First-principles data

With DFT-r2SCAN, we obtain for Sc3Zr2CN4 (R-3m) a magnetic moment of 0.00 μ_B/atom.
Calculations on La4CsAs2Te3 (R-3m) with DFT-r2SCAN yield a magnetic moment of 0.00 μ_B/atom.
Calculations on TaAlO3 (Cm) with r²SCANh yield a magnetic moment of 0.00 μ_B/atom.
With DFT-r2SCAN, we obtain for perovskite GaGdO3 a magnetic moment of 0.00 μ_B/atom.
With rev-vdW-DF2, we obtain for NbTa2S6 (C2/m) a magnetic moment of 0.00 μ_B/atom.
Calculations on TiGe2NbO6 (P1) with DFT-r2SCAN yield a magnetic moment of 0.00 μ_B/atom.
Calculations on TiAlO3 (R-3) with DFT-r2SCAN yield a magnetic moment of 0.00 μ_B/atom.
With DFT-r2SCAN, we obtain for FeMgSr2Si4O12 (I4) (remark: the magnetic order is undecided) a magnetic moment of 0.20 μ_B/atom.
Calculations on Ca3Cu12PdO16 (Fmm2) with DFT-HSE06 yield a magnetic moment of 0.00 μ_B/atom.
With DFT-r2SCAN, we obtain for BaSr2VO5 (I4/mcm) (remark: the magnetic order is undecided) a magnetic moment of 0.00 μ_B/atom.
Calculations on Al2Ni6O9 (P-31m) with r²SCAN+U yield a magnetic moment of 0.00 μ_B/atom.
Calculations on RuMg2Br6 (P-31m) with DFT-r2SCAN yield a magnetic moment of 0.00 μ_B/atom.
With DFT-r2SCAN, we obtain for Nb16N17 (I-4m2) a magnetic moment of 0.00 μ_B/atom.
With r²SCAN+D4, we obtain for HfTe5 (Cmcm) a magnetic moment of 0.00 μ_B/atom.
Calculations on YBO3 (R-3c) with r²SCAN+rVV10 yield a magnetic moment of 0.00 μ_B/atom.
With DFT-r2SCAN, we obtain for NdOs4P12 (Im-3) (remark: 4f moments left out) a magnetic moment of 0.00 μ_B/atom.